Computed values

Hf at the Σ13 (431)[-111] symmetric tilt grain boundary in bcc Mo (substituting on the most open Mo site, one solute atom per 1.01 nm²) was studied in r²SCAN (remark: this method missed its lab check), where its E_seg relative to a substitutional site in bulk Mo (negative if bound) equals -0.74 eV. Ga at the coincidence interface of Mo(110) with β-Si3N4(0001) (one solute atom per 1.05 nm², matched at 15:2 surface cells, rotated by 19.5°, Si3N4 strained by 3.6% and 1.5%) was studied in r²SCAN (remark: not checked against measurements; an idealized interface, with no sites tried inside the Si3N4), where its lowest segregation energy, referenced to a substitutional site in bulk Mo (negative values favour segregation) equals -0.65 eV. Within r²SCAN, Nb solute at the CSL-matched Mo(110)‖Ti(0001) interface (most stable interstitial site, one solute atom per 1.05 nm², matched at 15:14 surface cells, rotated by 0.4°, Ti strained by 1.4% and -0.6%) (remark: not checked against measurements; an idealized interface, with no sites tried inside the Ti; the partner has distorted; may depend strongly on the coverage) is found to have an E_seg relative to a substitutional site in bulk Mo (negative if bound) of -0.03 eV. Sc at the Mo/TiN coincidence phase boundary, (110) plane of Mo against the N-terminated (111) plane of TiN (one solute atom per 0.98 nm², matched at 14:13 surface cells, rotated by 0.8°, TiN strained by 0.2% and -2.7%) was studied in RPBE (remark: not checked against measurements; an idealized interface, with no sites tried inside the TiN), where its lowest segregation energy, referenced to a substitutional site in bulk Mo (negative values favour segregation) equals -1.74 eV. Within GGA-PBEsol, Mo(110)/bcc-Ta(110) (coincidence interface, interfacial solute: Pt) (one solute atom per 0.63 nm², matched at 9:8 surface cells, rotated by 19.5°, Ta strained by 1.1% and 1.1%) (remark: not checked against measurements; an idealized interface, with no sites tried inside the Ta; an atom of the conductor has entered the other material) is found to have a lowest segregation energy, referenced to a substitutional site in bulk Mo (negative values favour segregation) of -1.32 eV.